* SnSiO4 [P2], +2% uniaxial strain along [010], other dimensions held: r²SCAN me* 0.49 m_0
* cristobalite-type BPO4 [I-4], -1.5% uniaxial strain along [110]: GGA-PBE me* 0.58 m_0
* Mg2TiGeO6 [R3], -2.4% biaxial strain in the (10-10) plane, other dimensions held: PBE+U me* 1.47 m_0
* tetragonal BaHfO2S [P4mm, #99]: revPBE me* 0.57 m_0